Calculated properties

[PBEsol] BaSiSe3 (C2/m) (remark: doubtful): hole effective mass (harmonic mean over directions) = 0.759 m₀